Computed values

hafnium(IV) nitride (Hf3N4) (C2/m), -2.25% (001) biaxial strain
functional: PBEsol
remark: doubtful
static dielectric constant: 38
experiment: Hf3N4 (amorphous): static permittivity 30 (film, grown by atomic layer deposition)

ScTiSnN (P63mc)
functional: r²SCAN
lattice constant a: 3.203 Å
lattice constant c: 13.99 Å
density: 6.028 g/cm³
mean distance to the nearest neighbour: 2.353 Å

LiSc2NbO6 (R3), +4.5% (0001) biaxial strain
functional: LDA
volume: 12 Å³ per atom

Sc2In3GaN6 (C2/m)
functional: PBEsol
hole mass (harmonic mean over directions): 0.577 m_e
shear modulus (Hill average): 109.0 GPa
Young's modulus (Hill average): 275.5 GPa
Poisson's ratio (Hill average): 0.263
longitudinal speed of sound in a polycrystal: 6.952 km/s